Simulation summary

At the r2SCAN+rVV10 with HSE06 band edges level, a bilayer with ScOBr on top of PbBi2Te4 (remark: this method failed a lab check: barrier for holes) shows a valence band offset ΔEv (positive if lower in ScOBr) of 2.56 eV.

At the r2SCAN+rVV10 with HSE06 band edges level, LaOBr on BiI3 (remark: this method failed a lab check: barrier for holes) shows a valence band offset ΔEv (positive if lower in LaOBr) of 1.10 eV.

According to r2SCAN+rVV10 with HSE06 band edges, a bilayer with ZrSSe on top of W0.75Mo0.25S2 (remark: this method failed a lab check: barrier for holes) has a valence band offset ΔEv (positive if lower in ZrSSe) of 0.313 eV.

At the r2SCAN+rVV10 with HSE06 band edges level, a bilayer with CaFI on top of MoO3 (remark: unreliable, as it has next to no gap; this method failed a lab check: barrier for holes) shows a valence band offset ΔEv (positive if lower in CaFI) of -2.20 eV.

According to r2SCAN+rVV10 with HSE06 band edges, a bilayer with MoTeS on top of PbI2 (remark: this method failed a lab check: barrier for holes) has a valence band offset ΔEv (positive if lower in MoTeS) of -0.577 eV.

According to r2SCAN+rVV10 with HSE06 band edges, a bilayer with HfNI on top of SnSe2 (remark: this method failed a lab check: barrier for holes) has a valence band offset ΔEv (positive if lower in HfNI) of -1.28 eV.

At the r2SCAN+rVV10 with HSE06 band edges level, a bilayer with CaFI on top of PtTe2 (remark: this method failed a lab check: barrier for holes) shows a valence band offset ΔEv (positive if lower in CaFI) of 2.56 eV.

According to r2SCAN+rVV10 with HSE06 band edges, a bilayer with MoTe2 on top of GeH (remark: this method failed a lab check: barrier for holes) has a valence band offset ΔEv (positive if lower in MoTe2) of -0.0303 eV.

According to r2SCAN+rVV10 with HSE06 band edges, a bilayer with SnS on top of PbI2 (remark: this method failed a lab check: barrier for holes) has a valence band offset ΔEv (positive if lower in SnS) of -1.71 eV.

According to r2SCAN+rVV10 with HSE06 band edges, BiOCl on WSeTe (remark: unreliable, as it has next to no gap; this method failed a lab check: barrier for holes) has a valence band offset ΔEv (positive if lower in BiOCl) of 3.53 eV.

At the r2SCAN+rVV10 with HSE06 band edges level, a bilayer with LaOI on top of GaS (remark: this method failed a lab check: barrier for holes) shows a valence band offset ΔEv (positive if lower in LaOI) of 0.165 eV.

At the r2SCAN+rVV10 with HSE06 band edges level, Bi2Te2Se on PtSeTe (remark: unreliable, as it has next to no gap; this method failed a lab check: barrier for holes) shows a valence band offset ΔEv (positive if lower in Bi2Te2Se) of 0.708 eV.